First-principles data

| crystal | case | theory | remark | log10(kf/s⁻¹) at 200 °C | log10(kf/s⁻¹) at 300 °C | log10(kf/s⁻¹) at 400 °C |
|---|---|---|---|---|---|---|
| the reaction HCl* → Cl* + H* on Ir(111) precovered with 6.8 Cl per nm² | 1.03 nm² cell | harmonic transition-state theory on RPBE//rev-vdW-DF2 | an adsorbed state may be short-lived | 8.4 | 9.0 | 9.5 |